{"formula": "RuNi2Cu", "sg": "#187", "case": "(11-20)-plane biaxial strain: +1%, cell clamped out of plane", "xc": "DFT-r2SCAN", "average nearest-neighbour interatomic distance [Å]": 2.532, "shortest Ru–neighbor distance in the first coordination shell [Å]": 2.535, "largest Ru–ligand distance in the first coordination shell [Å]": 2.594}
{"formula": "Ni5Ag3", "sg": "#65", "case": "lattice parameters set to Pd5Ag3 values", "xc": "DFT-r2SCAN", "average nearest-neighbour interatomic distance [Å]": 2.732, "average distance from the Ni site to its 12 nearest neighbors [Å]": 2.804}
{"formula": "CdAlB4", "sg": "#71", "case": "lattice parameters set to MgAlB4 values", "xc": "DFT-r2SCAN", "average nearest-neighbour interatomic distance [Å]": 1.965, "average distance from the Cd site to its 12 nearest neighbors [Å]": 2.429}
{"formula": "TaNi2B2", "sg": "#139", "case": "lattice parameters set to HfNi2B2 values", "xc": "DFT-r2SCAN", "average nearest-neighbour interatomic distance [Å]": 2.074, "average distance from the Ta site to its 16 nearest neighbors [Å]": 2.664}